La2Ni (space group C2/m), (110) surface, 10.5 Å film by r2SCAN meta-GGA -> work function Φ 2.70 eV
Ni<sub>6</sub>MoHf (space group #187), Mn<sub>Ni</sub> (site 1 of 2), 1 out of 18 by DFT (PBEsol) -> substitution energy E<sub>sub</sub> 0.52 eV
ScAl2B6 (space group P6/mmm), neutral Al-on-B antisite, 54-atom cell, from the pure elements by r2SCAN+D3(BJ) -> defect formation energy 4.24 eV
GeBiSbTe4 (space group C2/m), ultrathin sheet, thickness 1 layer by r2SCAN+rVV10 -> formation energy from the elements -0.11 eV atom⁻¹
AlSiO<sub>3</sub>(10-10) surface (space group #162), 16.4 Å thick by HSE06 hybrid DFT -> calculated E<sub>g</sub> (direct) 5.186 eV
TaAlCa<sub>2</sub>O<sub>6</sub> (space group #14) by r2SCAN+rVV10 -> formation energy from the elements -3.43 eV atom⁻¹
MoW<sub>2</sub>ZrSe<sub>5</sub>S<sub>3</sub> (space group #6) by r2SCAN+D3(BJ) -> mean atomic volume 20.5 Å^3/atom
Sc3CoAl3Sn2 (space group P-62m), (10-10) surface, 12.0 Å film by r2SCAN+rVV10 -> average DOS within approximately ±0.2 eV of the Fermi level 0.528 states/eV per atom
Nb<sub>5</sub>ZrN<sub>6</sub> (space group #155), Nb<sub>Zr</sub><sup>0</sup>, 48-atom simulation cell, with respect to the elemental phases by HSE06 hybrid DFT (remark: doubtful: it includes the strain energy of another functional's geometry) -> defect formation energy 1.00 eV
W<sub>3</sub>TaSe<sub>8</sub> (space group #44), As<sub>Se</sub> (site 4 of 4), 1 out of 16 by r2SCAN+D3(BJ) -> unit cell dimension a 3.336 Å, cell length b 25.89 Å, lattice constant c 5.786 Å, average distance from the impurity site to the 3 nearest atoms 2.534 Å, atomic volume change ΔΩ/Ω<sub>0</sub> -0.099 %
Pt<sub>5</sub>Rh<sub>6</sub>Ta(010) surface (space group #65), 11.6 Å thick by r2SCAN meta-GGA -> average DOS within approximately ±0.2 eV of the Fermi level 1.181 states/eV per atom
Ti4Ga2Sn3Ge3 (space group Cm) by r2SCAN meta-GGA -> average DOS within approximately ±0.4 eV of the Fermi level 0.386 states/eV per atom, excess enthalpy over a mechanical mixture of Amm2 Ti<sub>2</sub>GaGe<sub>3</sub> and Amm2 Ti<sub>2</sub>GaSn<sub>3</sub> 47.48 meV/atom
Ga<sub>3</sub>InTi<sub>2</sub>Ca (space group #42) by SCAN+rVV10 -> mean atomic volume 18.5 Å^3/atom
Ge3Bi11SeTe21 (space group P31m) by B3LYP (remark: doubtful) -> calculated largest eigenvalue gap in the neighborhood of the Fermi level 0.738 eV, calculated ε(lowest unoccupied) − ε(highest occupied) 0.738 eV
SrRhCoSi2 (space group I-4m2), (100) surface, 8.0 Å film by HISS -> average DOS within approximately ±0.2 eV of the Fermi level 0.282 states/eV per atom
Zn<sub>9</sub>Mg<sub>2</sub>Ca (space group #12) by HSEsol -> calculated bandgap 0.00 eV
NiPt<sub>2</sub>Pd<sub>3</sub>Ge<sub>3</sub> (space group #6), Ir<sub>Pt</sub> (4-fold site), 1 out of 8 by r2SCAN+SOC (remark: doubtful: it includes the strain energy of another functional's geometry) -> substitution energy E<sub>sub</sub> 0.55 eV
ZnY<sub>5</sub>(110) surface (space group #123), 5.0 Å thick by DFT (PBEsol) -> ⟨d<sub>NN</sub>⟩ 3.109 Å, film thickness (nucleus to nucleus) 2.333 Å, smallest interatomic separation 2.883 Å
Zr<sub>3</sub>S<sub>5</sub>Te (space group #157), 2D sheet, 3-layer stack by HSE06+D3 -> E<sub>vac</sub> − E<sub>VBM</sub> 6.43 eV
RbNdS2 (space group R-3m), (11-20) surface, 4.1 Å film by MGGAC -> E<sub>vac</sub> − E<sub>VBM</sub> 5.15 eV
Bi2Se3O10 (space group C2/c), Te substituting for Bi, 1 in 4 by MS1 -> total spin moment per cell 0.999 μ_B, largest local magnetic moment (spin contribution) 0.434 μ_B
SnSe, (110) film, about 8 Å thick by HSE03 -> calculated bandgap 0.96 eV
PtGe<sub>2</sub> (space group #225) by optB88-vdW -> calculated bandgap 0.00 eV; vs lab value: PtGe2 (Pnnm): band gap 0 eV (metallic, no gap)
AlCo<sub>3</sub>Rh<sub>3</sub>Nb (space group #38) by HSE06 hybrid DFT -> mean atomic volume 12.7 Å^3/atom